Calculated properties

Q: What does r2SCAN+rVV10 give for the band of the C-C stretch of CH bonded to two C (mixed with the bend of CH bonded to two C; the highest in wavenumber of 3 such; 2 modes per cell) at the reacting site after the step N-H* + SiPh(OMe)3 → N-SiPh(OMe)2* + MeOH on β-Si3N4(0001) with 6.0 NH2 and 6.0 NH per nm² (1.5 nm² cell) (remark: such values missed their lab check in r2SCAN+rVV10; the product may have lower forms)?
A: The mean harmonic wavenumber weighted by IR intensity is 1619 1/cm and the harmonic frequency with H replaced by D is 1581 1/cm.

Q: What does r2SCAN+rVV10 on rev-vdW-DF2 geometries give for an ordered monolayer of the carboxylic acid C7H5F9O2 (R-COOH → RCOO* + ½ H2, R = 1H,1H,2H,2H-perfluorohexyl) on bare Mo(110) (2.38 molecules per nm², 1 per cell) (remark: not checked against measurements)?
A: The work function of the bare surface is 4.76 eV.

Task: estimate the RPBE on r2SCAN geometries result for dissolved Cd in Mo3Al (Pm-3n) (rich limits set by the pure elements or spontaneous vacancies, ignoring other compounds) (remark: the same calculation in r2SCAN missed its lab check; this route is in doubt).
Answer: equilibrium E$_{a}$ for Mo-vacancy-assisted diffusion from the ground-state site, Mo-rich 6.44 eV and equilibrium activation energy for diffusion by the Mo vacancy mechanism, relative to its most stable site (Al-rich limit) 4.97 eV

Q: What does rev-vdW-DF2 give for solid Ru(C10H16)(cod) (C10H16 has SMILES C=C[CH-]CCC(C)=C([CH2-])C) (molecular crystal, space group Pbca, 8 formula units per primitive cell) (remark: this method missed its lab check on differences between like compounds; this functional's sublimation energies depend on the pseudopotentials)?
A: The energy of sublimation in the static-lattice approximation is 118.8 kJ/mol, the ΔH$_{subl}$ at 298 K (est., static energy less 2RT) is 113.8 kJ/mol, the crystal dissociation energy into unrelaxed monomers is 121.2 kJ/mol and the energy of the gas-phase optimised molecule relative to the isolated molecule in its crystal conformation is -2.4 kJ/mol.

Q: What does rev-vdW-DF2 give for the band of the Al-O stretch of O bonded to two Al and Ru (mixed with the bend of CH bonded to two C and Ru; one mode per cell) at the reacting site after the step O-H* + Ru(EtCp)2 → O-Ru(EtCp)* + EtCpH on surface-hydroxylated α-Al$_{2}$O$_{3}$(0001) with bridge-bonded OH at an areal density of 15.3 nm⁻² (1.4 nm² cell) (remark: such values missed their lab check in r2SCAN+rVV10; the product may have lower forms)?
A: The harmonic wavenumber is 753 1/cm.

Task: estimate the result of a collision-limit estimate on ωB97M(2)//PBE0-D3(BJ) for the gas-phase reaction [In(OMe)]2 → 2 In(OMe) (remark: not checked against measurements).
Answer: upper limit of log10 k∞ (k∞ in s⁻¹) at 200 °C 1.0

Task: estimate the RPBE + harmonic transition-state theory on rescaled r2SCAN geometries and vibrations result for interstitial P diffusion in Mo$_{3}$Si (No. 223) (under 1 bar of P2, as if the solution stayed dilute and no compound formed) (remark: not checked against measurements).
Answer: log₁₀[Φ/(atoms m⁻¹ s⁻¹)] at 100 °C -43.2, log₁₀[Φ/(atoms m⁻¹ s⁻¹)] at 400 °C -16.2 and log₁₀[Φ/(atoms m⁻¹ s⁻¹)] at 800 °C -3.6

Q: What does DFT-r2SCAN give for wurtzite AlN with Be on 4.17% of the cation sites and Ti on 4.17% of the cation sites (stress-free, one quasi-random Al44Be2Ti2N48 cell, uniform polarization reversal through the layered hexagonal structure) (remark: not checked against measurements)?
A: The barrier height for polarization switching is 205.0 meV per formula unit, the energy difference between the reversed and initial states at fixed dopant positions is 0.0 meV per formula unit and the c-axis spontaneous polarization, half the polarization change on switching is 134.0 μC/cm2.

Q: What does PBEsol on HSE06 geometries give for Zn incorporated on the Ge sublattice in rutile GeO$_{2}$ (No. 136) (charge 0, spin 1, about Cs symmetry, nucleus: O with 2 Ge at 1.82 to 1.87 Å and 1 Zn at 1.94 Å, 2.52 Å from the atom with the most spin) (remark: another electronic state than HSE06's)?
A: The isotropic hyperfine interaction with the oxygen-17 nucleus is -11.5 MHz, the ¹⁷O dipolar hyperfine coupling T (A∥ = a$_{iso}$ + 2T) is -8.10 MHz, the ¹⁷O quadrupole coupling constant is 7.49 MHz and the spin density integrated over the atom's Voronoi cell is 0.144 electrons.

Task: estimate the DD-r2SCAN result for the complex formed by Al incorporated on the Sc sublattice and a vacant O site in cubic Sc$_{2}$O$_{3}$ (in its lowest form at each charge) (remark: not checked against measurements).
Answer: relaxation volume of the defect with charge +2, electron chemical potential at the VBM -5.3 Å3, trace of the relaxation volume tensor for q = +2, E$_{F}$ at the CBM -2.7 Å3, lowest (most negative or least positive) strain derivative of the formation energy among defect orientations, (001) biaxial tension, charge state +2, Fermi level at the valence band maximum 57 meV/%, maximum dE_f/dε over defect orientations for biaxial tensile strain in the (001) plane, q = +2, E$_{F}$ at the VBM 81 meV/%, minimum ∂E$_{form}$/∂ε over orientations, uniaxial tension along [110] with lateral relaxation, charge state +2, Fermi level at E$_{v}$ -25 meV/% and max ∂E$_{form}$/∂ε for [110] uniaxial stress, tension positive, maximum taken over orientations, charge state q = +2, ε$_{F}$ = VBM 80 meV/%

Task: estimate the rev-vdW-DF2//r2SCAN+rVV10 result for Ta(NMe2)5 adsorbed on bare monoclinic HfO2(001) (coverage 0.95 per nm², intact) (remark: not checked against measurements; partly dissociated, with a bond stretched by over 18%; the clean slab may have lower forms; at best metastable, as a reacted form is lower in r2SCAN+rVV10).
Answer: E$_{slab}$+ads − E$_{slab}$ − E$_{ads}$,free -2.08 eV

Q: What does DD-r2SCAN give for Hg incorporated on the Ti sublattice in tetragonal SrTiO$_{3}$ (net spin 1 μB at charge +1 and 0 μB at charge 0, in a metastable form at charge +1) (remark: one charge is never the lowest (negative U); depends on the cell's size; may include a distortion of the host itself; such values missed their lab check)?
A: The Franck–Condon relaxation energy in charge state +1 after a vertical transition from charge state 0 is 0.99 eV, the S (q = +1, from the q = 0 geometry) is 36, the effective vibrational quantum ħΩ at charge +1 along the generalized coordinate Q between charge states +1 and 0 is 21 meV, the Franck–Condon relaxation energy in charge state 0 after a vertical transition from charge state +1 is 1.09 eV, the S (q = 0, from the q = +1 geometry) is 37 and the effective vibrational quantum ħΩ at charge 0 along the generalized coordinate Q between charge states +1 and 0 is 23 meV.

Q: What does ωB97X-D3(BJ) give for the formation of Ru(SiCl₃)Cl₃ from RuCl₄ and SiCl₂ via gas-phase insertion (remark: a ground state's spin is unsure)?
A: The first reactant's reacting Ru–Cl bond length is 2.16 Å, the Mayer bond order in reactant 1 of the Ru–Cl bond involved in the reaction is 1.10 and the q$_{Hirshfeld}$(Ru) in the first reactant is 0.51 e.

Task: estimate the result of a mean-field microkinetic model on RPBE//rev-vdW-DF2 (worse than guessing on published processes) for thermal ALD Ni from Ni(Me-amd)2 with successive O$_{2}$ and CH$_{3}$OH exposures on Ni(111) (doses: 10 Pa for 2 s then 100 Pa for 10 s then 100 Pa for 10 s, with 5 s purges, Me-amd: N,N'-dimethylacetamidinate) (remark: this model missed its lab check; the model has no sink for the precursor's carbon, so any that stays limits growth; saturation is unsure, as dense layers rebuild the surface; no growth of Ni, with solid NiO favoured; that may be false, as this functional puts deposition too far uphill).
Answer: net Ni gain per ALD cycle at a substrate temperature of 100 °C 0.00 atoms/nm² and net Ni gain per ALD cycle at a substrate temperature of 200 °C 0.00 atoms/nm²

Q: What does PBE0-D3(BJ)/SMD//B3LYP-D4 give for the aqueous cleavage of the Si-O bond of Si(OH)3-OSO2OH (a cluster model of SiO2 in sulfuric acid) by HO2⁻ (keeping its O-O bond) (3 further explicit waters, etchant at 1 mol/L, associative path) (remark: this method missed its lab check)?
A: The ΔG‡ at 25 °C (maximum rise in G from the reactants or any prior minimum) is 49.9 kJ/mol and the log10 of the Eyring rate constant per bond (s⁻¹) at 25 °C and 1 M etchant is 4.1.

Q: What does DFT-r2SCAN give for an In atom (bonded to 5 O; 2.95 Å from the defect) at interstitial H (charge +1; as a hydroxyl; nearest metals Zn at 2.3 Å, Zn at 2.3 Å, Zn at 2.6 Å, Zn at 2.9 Å and In at 3.0 Å) in amorphous In-Zn oxide (In:Zn = 1:1) (remark: not checked against measurements; a learned potential made the glass; without the cell's charged background, about 0.2 eV higher per unit of positive charge; with the core hole its sign may differ)?
A: The initial-state chemical shift of the In 1s binding energy from its mean in the defect-free film is 0.38 eV and the ΔE$_{B}$(In 1s, initial state) with respect to the same site in the defect-free cell is 0.09 eV.

Q: What does DFT-HSE06 give for B interstitial impurity inside a free-standing octahedral (1T) HfS$_{2}$ monolayer (remark: such values missed their lab check)?
A: The trap level E$_{t}$ − E$_{v}$ (+/0) is 1.84 eV, the donor ionization energy (+/0) is 0.34 eV and the Fermi-level position of the +1/0 charge-state transition, with the vacuum level as zero is -5.22 eV.

Task: estimate the DFT-r2SCAN result for an O atom (bonded to 2 In, 1 Ga and 1 Zn; 3.74 Å from the defect) at interstitial H (charge +1; as a hydroxyl; nearest metals In at 2.4 Å, In at 2.6 Å, In at 2.7 Å, Ga at 2.8 Å and Ga at 2.8 Å) in amorphous In-Ga-Zn-O (In:Ga:Zn = 4:1:1) (remark: such values missed their lab check; a learned potential made the glass; includes a lasting rearrangement of the glass).
Answer: ¹⁷O QCC (C_Q) 3.67 MHz and η (EFG) 0.47

Task: estimate the DFT-r2SCAN result for a free-standing 1.03 nm thick (100) film of Ta2Si (I4/mcm) (10 atomic layers, both faces Si-terminated) (remark: this method missed its lab check on elements' work functions).
Answer: electron work function 4.56 eV

Task: estimate the CCSD(T)//ωB97X-D3(BJ) (ωB97X-V for some structures) result for the gas-phase ligand exchange ReCl5 + BH3 → ReHCl4 + BH2Cl (remark: not checked against measurements; strong spin-orbit coupling is left out; its basis overbinds saddles with such heavy atoms, so the barrier is probably too low).
Answer: enthalpy change from the isolated reactants to the transition state of step 2 of 2 on the S = 1 surface at 298 K -38.1 kJ/mol

Task: estimate the PBEsol on HSE06 geometries result for the complex formed by As incorporated on the Si sublattice and a Si-on-C antisite in 4H-SiC (4H polytype, charge 0, spin 1/2, on the hexagonal site of C and the quasi-cubic site of Si, about Cs symmetry, nucleus: C with 3 Si at 1.87 to 1.88 Å and 1 As at 1.97 Å, 1.97 Å from the atom with the most spin, mean of 2 alike) (remark: this charge is never the stable one).
Answer: ¹³C isotropic hyperfine parameter a$_{iso}$ 56.7 MHz, ¹³C anisotropic hyperfine parameter b (A∥ = a + 2b) 7.65 MHz and spin density integrated over the atom's Voronoi cell 0.092 electrons

Task: estimate the optB88-vdW//rev-vdW-DF2 result for the reaction H2* + Cl* → HCl* + H* on Al-terminated RuAl(100) precovered with 5.6 Cl per nm² (1.07 nm² cell) (remark: the same calculation in rev-vdW-DF2 missed its lab check on clean surfaces' barriers; the search may have missed a lower arrangement of the layer; it binds differently on the clean surface; the clean surface's value is doubtful).
Answer: change in transition-state energy from the clean surface, with both energies relative to the gas 0.06 eV

Q: What does r2SCAN+rVV10 give for layered hexagonal phase of GaN with a lutetium cation fraction of 33.3%, constrained to stay flat (clamped to the wurtzite phase's (0001) plane at -3% biaxial strain, one quasi-random Ga32Lu16N48 cell) (remark: not checked against measurements)?
A: The energy relative to the wurtzite film is 467.4 meV per formula unit.

Q: What does transition-state theory with Eckart tunneling on ωB97M-V//ωB97X-D3(BJ) give for the gas-phase ligand exchange RuF5 + SiCl4 → RuClF4 + SiCl3F (remark: not checked against measurements; overstated, as the saddle lies below the reactants)?
A: The log10 of the reaction efficiency k/k$_{coll}$ at 100 °C in the high-pressure limit is -1.2, the log10 of the reaction efficiency k/k$_{coll}$ at 200 °C in the high-pressure limit is -2.1, the log10 of the reaction efficiency k/k$_{coll}$ at 300 °C in the high-pressure limit is -2.7 and the log10 of the reaction efficiency k/k$_{coll}$ at 400 °C in the high-pressure limit is -3.1.